- AgCu4Zn8 (No. 12), neutral H(i), 26-atom supercell: r2SCAN+D4 electronic density of states near the Fermi level (within about 0.4 eV) 0.169 states/eV per atom
- MoNbW6 (No. 123), neutral Vac(W) (site 2 of 3), 32-atom supercell: HSE06 hybrid DFT electronic density of states near the Fermi level (within about 0.4 eV) 0.413 states/eV per atom
- NiCo2S4 (I41/amd), Sb substituting for Ni, 1 in 4: MS0 electronic density of states near the Fermi level (within about 0.4 eV) 0.425 states/eV per atom
- Ag6Au5Cu (No. 71): DFT-LDA electronic density of states near the Fermi level (within about 0.4 eV) 0.268 states/eV per atom
- MgRuAs (P4/nmm): SG4 electronic density of states near the Fermi level (within about 0.4 eV) 0.491 states/eV per atom
- AgAuIn3PdY3 (No. 143): r2SCAN meta-GGA electronic density of states near the Fermi level (within about 0.4 eV) 0.424 states/eV per atom
- Fe7Pt6Pd (P4/mmm), Ru substituting for Fe (site 1 of 4), 14.3% Ru: DFT (PBEsol) electronic density of states near the Fermi level (within about 0.4 eV) 0.891 states/eV per atom, degree of spin polarisation around EF -26.86 %, net magnetic moment of the simulation cell (spin only) 18.91 μB, highest spin magnetic moment among all atomic sites 2.934 μB
- AlFeMnRu (No. 160), neutral Vac(Fe), 32-atom supercell: r2SCAN meta-GGA (remark: doubtful) electronic density of states near the Fermi level (within about 0.4 eV) 0.693 states/eV per atom, degree of spin polarisation around EF -2.22 %, net magnetic moment of the simulation cell (spin only) 0.895 μB, highest spin magnetic moment among all atomic sites 3.172 μB
- HfSSe3Ti (No. 12): SOGGA electronic density of states near the Fermi level (within about 0.4 eV) 0.255 states/eV per atom
- Sc6Ag5Cu (Immm), neutral Ag vacancy (next to 6 Ag and 8 Sc), 24-atom cell: vdW-DF electronic density of states near the Fermi level (within about 0.4 eV) 1.082 states/eV per atom
- AlAsGa3N3 (No. 6), Sn(Ga) (site 4 of 6), 1/12 substitution: HSE06 hybrid DFT electronic density of states near the Fermi level (within about 0.4 eV) 0.040 states/eV per atom
- BCr2 (No. 140): r2SCAN-L electronic density of states near the Fermi level (within about 0.4 eV) 0.825 states/eV per atom
- CaPd4Sn2Sr (No. 187), Na(Ca), 1/4 substitution: r2SCAN meta-GGA electronic density of states near the Fermi level (within about 0.4 eV) 0.472 states/eV per atom
- Cu4PdSb3Sr2 (No. 21): DFT-LDA electronic density of states near the Fermi level (within about 0.4 eV) 0.290 states/eV per atom
- Hf5Mo5Ge6 (P321), neutral Hf vacancy (15-fold site), 32-atom cell: optB88-vdW electronic density of states near the Fermi level (within about 0.4 eV) 0.633 states/eV per atom
- LuMoO6Ra2 (No. 139): r2SCAN-L electronic density of states near the Fermi level (within about 0.4 eV) 0.438 states/eV per atom
- NbO6Ta2 (No. 136): MS-B86bl electronic density of states near the Fermi level (within about 0.4 eV) 0.285 states/eV per atom
- Ca2Ir3V (No. 194): r2SCAN meta-GGA electronic density of states near the Fermi level (within about 0.4 eV) 0.672 states/eV per atom
- BaSb2SnZn (No. 9), neutral Sn(Zn), 30-atom supercell: DFT (PBEsol) electronic density of states near the Fermi level (within about 0.4 eV) 0.301 states/eV per atom
- Sn2GeSi3C2 (Pmm2): WC electronic density of states near the Fermi level (within about 0.4 eV) 0.271 states/eV per atom
- CeIn5Rh (No. 123), Au(Rh), 1/4 substitution: HSE06 hybrid DFT electronic density of states near the Fermi level (within about 0.4 eV) 0.326 states/eV per atom, degree of spin polarisation around EF -1.80 %, net magnetic moment of the simulation cell (spin only) 3.831 μB, highest spin magnetic moment among all atomic sites 0.979 μB
- Hf5Te6Ti (No. 189): HSE06 hybrid DFT electronic density of states near the Fermi level (within about 0.4 eV) 0.168 states/eV per atom, formation energy referenced to the P-6m2 phases of TiTe and HfTe 5.488 meV per atom
- ordered W0.5Mo4.5Ge3 (No. 5), Pb(Mo) (6-fold site), 1/18 substitution: r2SCAN+rVV10+SOC electronic density of states near the Fermi level (within about 0.4 eV) 0.709 states/eV per atom
- PtRhScY (No. 99): DFT (PBEsol) electronic density of states near the Fermi level (within about 0.4 eV) 0.564 states/eV per atom